With RPBE//rev-vdW-DF2, we obtain for the reaction MoO(acac)2(OH)* → MoO2(acac)2* + H* on Mo(110) (acac: acetylacetonate) (remark: this method puts whole depositions too far uphill) a reaction energy (each species adsorbed separately) of -1.15 eV.
With rev-vdW-DF2, we obtain for CH3C(CH)CH3(a) → CH3C(C)CH3(a) + H(a) on the Ru(10-15) facet (remark: not checked against measurements) a reaction energy (each species adsorbed separately) of -0.55 eV.